Calculated properties

Within HSE06, H_i near the m-HfO₂(001)/a-SiO₂ interface (2.3 Å into the monoclinic HfO2 from interface 2, bonded to 1 O at charge +1, bonded to 2 Hf at charge -1) (remark: one site in one model; its depth differs with its charge; this method missed its lab check) is found to have a (+1/-1) charge transition level above the VBM of monoclinic HfO₂ of 4.34 eV, a (+1/-1) CTL below the CBM of m-HfO₂ of 1.35 eV, a (+1/-1) charge transition level above the VBM of amorphous SiO₂ of 4.94 eV and a trap depth below the conduction band of amorphous SiO₂, +1/-1 transition of 2.53 eV.